Simulation summary

* wurtzite GaN with 8.33% Zn and 8.33% Hf on the cation sublattice, stress-free, one quasi-random Ga40Zn4Hf4N48 cell: DFT-LDA (remark: not checked against measurements) longitudinal wave velocity along the c axis at constant electric displacement 7.24 km/s
* single Ru atom adsorbed on the pristine β-Mo2N(001) surface: rev-vdW-DF2 (remark: the same calculation in r2SCAN+rVV10 missed its lab check on barriers) ΔE_hop, easy direction 0.856 eV
* silver adatom on free-standing single-layer 1T-SnS2: rev-vdW-DF2 q at EF = E_VBM + Eg/2 1 e
* Al3Sc in Pm-3m, O_i migration, under 1 bar each of H2O and H2, as if the solution stayed dilute and no compound formed: RPBE + harmonic transition-state theory on rescaled r²SCAN geometries and vibrations (remark: not checked against measurements; beyond the dilute limit, so only a formal value) log10 permeability in atoms/(m·s) at 100 °C 18.0, log10 permeability in atoms/(m·s) at 400 °C 19.2, log10 permeability in atoms/(m·s) at 800 °C 19.8
* Si(100) (2×1) reconstructed surface with every dimer atom capped by one H, reaction Si-H* + SiH3Cl → Si-SiH2Cl* + H2, 1.18 nm² cell, gas at 10 Pa: transition-state theory on optB88-vdW//r²SCAN+rVV10 (remark: r2SCAN+rVV10 missed its lab check on sticking probabilities; with estimated vibrations) log10 of the net rate per site in s⁻¹ at 150 °C, ignoring competing reactions -19.6, log10 of the net rate per site in s⁻¹ at 250 °C, ignoring competing reactions -15.5, log10 of the net rate per site in s⁻¹ at 350 °C, ignoring competing reactions -12.7, log10 of the net rate per site in s⁻¹ at 450 °C, ignoring competing reactions -10.7
* NiSi in Pnma, dissolved Pt, rich limits set by the pure elements or spontaneous vacancies, ignoring other compounds: r²SCAN (remark: not checked against measurements) Q_int (equilibrium, Ni-rich, from the most stable site) 3.65 eV, Q_int (equilibrium, Si-rich, from the most stable site) 4.59 eV
* AlH3(N(CH3)3) adsorbed on Al-terminated γ-TiAl(110): r²SCAN+rVV10//rev-vdW-DF2 (remark: the same calculation in rev-vdW-DF2 missed its lab check; the slab's lower magnetic state isn't used) energy of adsorption (negative = exothermic) -2.16 eV, formation energy taking Al(s), CH4(g), NH3(g) and H2(g) as the reference states 0.77 eV
* free-standing Hf0.5Zr0.5O2 slab (parent phase: monoclinic P21/c, orientation: (110), cation layers: 16), Hf and Zr in alternate planes, bare: r²SCAN+rVV10 (remark: not checked against measurements) average bond length of 2-fold coordinated O at the surface with the lower vacuum level 1.99 Å, ⟨q_Bader⟩ of O bound to 2 cations at the lower-E_vac surface -1.24 e, average bond length of 3-fold coordinated O at the surface with the lower vacuum level 2.11 Å, ⟨q_Bader⟩ of O bound to 3 cations at the lower-E_vac surface -1.31 e
* rutile O2Sn, K_Sn: HSE (remark: the host's gap may be too narrow) triple acceptor level (-2/-3) above Ev 1.80 eV, triple acceptor level (-2/-3) below Ec 1.07 eV
* 4H-CSi in P63mc, Au_Si, on the 2b site with 4 C neighbours at a mean 1.89 Å: G0W0@r²SCAN + r²SCAN relaxation energies (remark: spin-orbit coupling matters here, and is left out; less sure for a partly filled d or f shell; an unsure finite-size correction; the host's gap may be too narrow; not converged with the cell's size; not checked against measurements) triple acceptor level (-2/-3) above Ev 2.82 eV
* monoclinic HfO2(010) between W(110) electrodes with 5.6 more O per nm², O atom (bonded to 3 Hf at 2.06 to 2.15 Å; 4.6 Å into the monoclinic HfO2(010) from the electrode's outer plane) in a stack: LAK ΔSCF on r²SCAN geometries (remark: atoms' shifts narrowly missed their lab check; one small model of the interface; the shift's zero is unsure by a few tenths of an eV) core-level shift (CLS) of O 1s from its mean binding energy in (010)-oriented monoclinic HfO2 between 3 and 5.5 Å from the metal -0.24 eV
* polar orthorhombic (Pca21) HfO2 with Al on 6.25% of the cation sites and compensating vacancies on 1.56% of the O sites, (111) film at 0% biaxial strain, one quasi-random Hf30Al2O63 cell, single domain, axis 1 the long one and 3 along the polarization as counted from fluorite: r²SCAN (remark: not checked against measurements) elastic tensor component C44 78 GPa, elastic tensor component C55 61 GPa, elastic tensor component C66 103 GPa
* H-transfer step from adsorbed RuHF4 to the Ru(0001) surface, RuHF4* → RuF4* + H*: r²SCAN+rVV10//rev-vdW-DF2 (remark: the same calculation in rev-vdW-DF2 missed its lab check; further bonds break past the saddle) Ea from the adsorbed reactant 0.20 eV
* gaseous Ge(O)H2⁺, doublet, cation of: dihydridooxogermanium: ωB97X-D3(BJ) (remark: the ion is at best metastable) E_ZPE 0.452 eV
* amorphous form of InGaZnO4, O atom (bonded to 2 In and 1 Ga; to 2 In, 1 Ga and 1 Zn without the defect; 2.83 Å from the defect) at an O vacancy (charge 0; the missing O was bonded to 1 In, 1 Ga and 2 Zn; nearest metals In at 1.7 Å, Ga at 1.7 Å, Zn at 2.4 Å, Zn at 2.8 Å and In at 3.6 Å): r²SCAN (remark: such values missed their lab check; a learned potential made the glass; the sign means little, as η is near 1) ¹⁷O C_Q 3.66 MHz, asymmetry parameter of the nuclear quadrupole interaction 0.96
* α-quartz O2Si in P3221, (C_O–Cu_i) defect complex, charge +1, spin 1, about C1 symmetry, nucleus: Cu with 1 C at 1.90 Å and 3 O at 2.05 to 2.11 Å, part of the defect, 1.9 Å from the atom with the most spin: r²SCAN on HSE06 geometries (remark: transition-metal guests' couplings missed their lab check; the ground state is unsure; much of the isotropic part may be the PAW potential's error; the orbital term is left out, and may be large) isotropic ⁶³Cu HFCC 261 MHz